{"compound": "Al₂C₃Ga₂", "space_group": "R3̄m, no. 166", "method": "HSE06", "calculated min. direct gap [eV]": 2.78, "mass density [g cm⁻³]": 4.57, "formation energy ΔE_cp relative to the most competing phases [meV atom⁻¹]": 259}
{"compound": "KNaO2", "space_group": "P63/mmc", "method": "B3LYP", "magnetization M [μB per atom]": 0.00}
{"compound": "Pb₃SbTe₂(011̄2) surface", "space_group": "P3̄m1, no. 164", "method": "r2SCAN+rVV10", "E_vac − E_F [eV]": 4.84}
{"compound": "Lu₂S₅Sc₄Si", "space_group": "C2/m, no. 12", "method": "r2SCAN", "mass density [g cm⁻³]": 5.26, "formation energy ΔE_cp relative to the most competing phases [meV atom⁻¹]": 13, "E_coh [eV/atom]": 5.60, "density of states at the Fermi energy [per eV per atom]": 0.41}
{"compound": "CdMg₇O₈", "space_group": "R3̄m, no. 166", "system": "temperature: 300", "method": "r2SCAN", "max. principal κ_L (300 K, BTE, r2SCAN) [W/mK]": 19.58, "Tr(κ_L)/3 of the isotopically pure material at room temperature (BTE, r2SCAN functional) [W/mK]": 16.97, "r2SCAN BTE 4ph share of heat-carrying phonon scattering at room temperature [%]": 8.5, "phonon mean free path at 50% cumulative lattice thermal conductivity at room temperature (BTE, r2SCAN) [nm]": 13.6, "a-axis lattice thermal conductivity at room temperature (r2SCAN, phonon BTE) [W/mK]": 19.58, "κ_lat,b (300 K, BTE, r2SCAN) [W/mK]": 19.58}
{"compound": "Au₄Sc", "space_group": "I4/m, no. 87", "method": "r2SCAN", "magnetization M [μB per atom]": 0.00}
{"compound": "K3W2O7", "space_group": "I4/mmm", "system": "(001) surface", "method": "r2SCAN+rVV10", "E_vac − E_F [eV]": 1.26}
{"compound": "As₂CdGe₃P₄Zn₂", "space_group": "Fdd2, no. 43", "method": "r2SCAN", "modulus of rigidity [GPa]": 45, "elastic modulus (E) [GPa]": 113}
{"compound": "BaNb₃S₆", "space_group": "P6̄2m, no. 189", "method": "r2SCAN", "degree of current spin polarization (negative when minority-spin dominated) [%]": 0.00, "lowest Drude plasma frequency in any crystal direction [eV]": 0.45, "largest principal plasma frequency [eV]": 2.37, "resistivity scaling figure of merit ρ_0 × λ [10⁻¹⁶ Ω m²]": 40.4, "resistivity times electron mean free path along the axis where the product is smallest [10⁻¹⁶ Ω m²]": 27.5, "product of bulk resistivity and mean free path along the least favourable axis [10⁻¹⁶ Ω m²]": 586.8}
{"compound": "PbTa₂O₆ (lead metatantalate)", "space_group": "P4/mmm, no. 123", "method": "G0W0 from r2SCAN, with spin-orbit coupling where it matters, averaged at 300 K, over all directions", "average electron effective mass (G0W0) [m0]": 0.48}
{"compound": "Rb2KBa2W2O8(AsO4)", "space_group": "P-1", "method": "r2SCAN0", "remark": "without LO-TO splitting", "highest Γ-point phonon frequency [cm^-1]": 989}
{"compound": "As₂MgO₆(101̄2) surface", "space_group": "P3̄1m, no. 162", "method": "r2SCAN", "ionization potential [eV]": 7.73}
{"compound": "CaCo₂Fe₂(001) surface", "space_group": "I4/mmm, no. 139", "method": "r2SCAN", "E_vac − E_F [eV]": 2.61}
{"compound": "CdSSeZn", "space_group": "P3m1, no. 156", "method": "r2SCAN+rVV10", "magnetization M [μB per atom]": 0.00}
{"compound": "UB₂ (uranium diboride)", "space_group": "P6/mmm, no. 191", "method": "r2SCAN", "bulk modulus [GPa]": 205, "experiment": "bulk modulus = 216 GPa"}
{"compound": "BiLi₅Sn₂", "space_group": "P4/nmm, no. 129", "method": "r2SCAN", "average volume per atom [Å³/atom]": 19.9}
{"compound": "SrLa2Si6ON10", "space_group": "P4bm", "method": "r2SCAN", "bulk modulus [GPa]": 148}
{"compound": "Al₃N₇OP₂Si", "space_group": "Pm, no. 6", "system": "temperature: 300, grain: 20", "method": "r2SCAN", "κ_L along c at room temperature (r2SCAN-BTE) [W/mK]": 45.36}
{"compound": "O₇Pt₃Zn", "space_group": "P2/m, no. 10", "method": "r2SCAN+U", "calculated VBM–CBM gap [eV]": 0.92}
{"compound": "AgMg₂Pt", "space_group": "Fm3̄m, no. 225", "system": "compare: mixture", "method": "RPBE", "GGA-RPBE atomic volume [Å³/atom]": 17.64, "formation energy computed using the RPBE functional [eV/atom]": -0.558}
{"compound": "Ca₆ClNSn₂", "space_group": "Fm3̄m, no. 225", "method": "r2SCAN", "heat of formation [eV/atom]": -1.18}
{"compound": "Y3RuO6", "space_group": "R-3", "method": "r2SCAN", "heat of formation [eV/atom]": -3.14}
{"compound": "O₆TaTiV", "space_group": "Pc, no. 7", "method": "r2SCAN+U", "remark": "the magnetic order is undecided", "largest atomic magnetic moment [Bohr magnetons]": 1.51, "J_s [T]": 0.24, "energy change from FM to the most stable non-FM ordering [meV per magnetic atom]": 0.0}
{"compound": "K₂SrTe", "space_group": "I4/mmm, no. 139", "method": "r2SCAN+rVV10", "modulus of rigidity [GPa]": 5, "elastic modulus (E) [GPa]": 12}